Calculated properties

crystal  space group  system  theory  remark  result
Co3AsO8  R-3m  -  r2SCAN  doubtful: the average over energy may be far from the value at the Fermi level itself, and can even change the other way  density of states within about 0.4 eV of the Fermi level 0.480 states/eV per atom
Y2V2CSi2  C2/m  -  PET-OMat-S (machine-learned potential)  -  shear modulus (Hill average) 71.18 GPa; Young's modulus (Hill average) 178.5 GPa; Poisson's ratio (Hill average) 0.254; longitudinal speed of sound in a polycrystal 6.645 km/s; transverse speed of sound in a polycrystal 3.815 km/s; elastic Debye temperature 491.9 K
Hf4AuAsO2  P-6m2  -  MACE-MPA-0 (machine-learned potential)  -  volume 16 Å³ per atom
r-TiAl2  -  -  r2SCAN  -  calculated band gap 0.0 eV
Sc2MoS  R-3m  -  HSE06  -  net moment 0.5 μB per atom
Nb2Ti3V4  P-3m1  -  MS-B86bl  -  density of states within about 0.2 eV of the Fermi level 1.233 states/eV per atom
ordered Na0.5Li0.5GeCl3  R3  -  r2SCAN  -  shear modulus (Hill average) 4.77 GPa; Young's modulus (Hill average) 12.17 GPa; elastic constant C11 16.18 GPa; elastic constant C12 8.10 GPa; elastic constant C13 5.03 GPa
FePd6Sb  P4/mmm  +1.5% isotropic strain within the (001) plane  SevenNet-0 (machine-learned potential)  -  volume 16 Å³ per atom
CuCoSnS4  Imma  -  r2SCAN  doubtful  mean electron mass 0.65 electron masses
NbSe2  C2/m  -  optB88-vdW  -  density of states within about 0.4 eV of the Fermi level 0.564 states/eV per atom
Ti2InN MAX phase  -  -1.6% uniaxial deformation along [1-100]  PBEsol  -  volume 14 Å³ per atom
C10H4Cl5NO2S  P-1  -2% uniaxial strain along [001]  rev-vdW-DF2  doubtful  mean electron mass 4.67 electron masses